With r2SCAN with HSE06 band edges, we obtain for Ruᵢ in wurtzite gallium mononitride (optimal growth conditions for forming the defect) a defect formation energy at mid-gap of 7.52 eV.
Calculations on S on W's site in 3R-WS2 (R3m) (in the growth that favours it most) with r2SCAN+rVV10 with HSE06 band edges yield a defect formation energy at mid-gap of 3.22 eV.
Calculations on O on N's site in C14H10Br2Cu2N4 (C2/c) (site 8f at 0.07 0.27 0.09, in equilibrium with the phases into which the crystal would decompose) with r2SCAN+rVV10 with HSE06 band edges (remark: further charges may be stable) yield a defect formation energy at mid-gap of 2.07 eV.
Calculations on Cl on O's site in BaAg2O2 (I41/amd) (in equilibrium with the phases into which the crystal would decompose) with r2SCAN with HSE06 band edges (remark: further charges may be stable) yield a defect formation energy at mid-gap of 2.39 eV.